DFT results

| crystal | symmetry | system | functional | energy of Sb³⁺'s A band in absorption [eV] | energy of Sb³⁺'s emission [eV] |
|---|---|---|---|---|---|
| SrLu2O4 | Fd-3m | ion: Sb3+ | r²SCAN with spin-orbit coupling, ΔSCF scaled to measurement | 3.66 | 1.10 |
| Lu2BeO4 | No. 62 | ion: Sb3+ | r²SCAN with spin-orbit coupling, ΔSCF scaled to measurement | 3.72 | 2.02 |
| CaLu2O4 | Fd-3m | ion: Sb3+ | r²SCAN with spin-orbit coupling, ΔSCF scaled to measurement | 3.6 | 1.38 |